Sc5Fe2Cu in I4/mcm / r²SCAN / states at the Fermi level per eV per atom of its element (Sc 3d): 0.70 / states at the Fermi level per eV per atom of its element (Fe 3d): 0.41 / states at the Fermi level per eV per atom of its element (Cu 3d): 0.059
La2Ni3IrSn4 in P-4m2, No. 115 / r²SCAN / shear modulus: 38.2 GPa / Young's modulus: 102 GPa / Poisson ratio: 0.34 / density: 8.99 g/cm³ / hydrostatic bulk modulus: 107 GPa / universal anisotropy index: 0.26
WCoPt6 in C2/m, No. 12 / r²SCAN / log moment slope with log volume: 0.47 / hydrostatic bulk modulus: 266 GPa
Sr5Pt2Ga5 in C2/m, No. 12 / r²SCAN / mean Bader charge (Sr): 1.33 e / mean Bader charge (Pt): -1.62 e / mean Bader charge (Ga): -0.68 e
Ca4ZnAl3 in Pmm2, No. 25 / r²SCAN / electrons per atom (filled shells, Zn 3d): 10 / band centre from the Fermi level (filled shells, Zn 3d): -7.17 eV / electrons per atom (filled shells, Al 3p): 3.1 / band centre from the Fermi level (filled shells, Al 3p): -1.64 eV
RbMnAs2O7 in P-1, No. 2 / r²SCAN+U / distance to the next valence band of its spin: 0.77 eV
Tl3Ce3ZrSe8 in R-3m / r²SCAN+rVV10 / magnetisation: 0.074 T
HfNi2Zn in Fm-3m, No. 225 / r²SCAN / absorption of a small sphere in water (400 to 700 nm): 19 μm²/μm³ / absorption of a small sphere in water (700 to 1350 nm): 8.3 μm²/μm³
ScUF6 in Fm-3m, No. 225 / r²SCAN+U / magnetisation: 0.21 T
HfVO4 in C2/m / r²SCAN+U / electron effective mass: 7.70 m_e
RbNaIn2Br6 in R3, No. 146 / HSE / calculated least direct gap: 2.37 eV / calculated band gap with spin-orbit coupling: 2.09 eV
Tl2NbI4Br2 in C2/m, No. 12 / r²SCAN+rVV10 shifted to the HSE06 gap / refractive index at 589 nm (at 9° from b): 2.65 / refractive index at 589 nm (at 13° from c): 2.66 / refractive index at 589 nm (nearly perpendicular to the bc plane): 2.81